First-principles data

trigonal HfTiVN3 (P3m1, no. 156), pressure: 4 GPa by GGA-PBEsol -> V/N 9.6 Å³ per atom
InGa3Se2S2 (P3m1), -1% uniaxial strain along [11-20] by PET-OMAD-S+D3(BJ) (machine-learned potential) -> V/N 22.5 Å³ per atom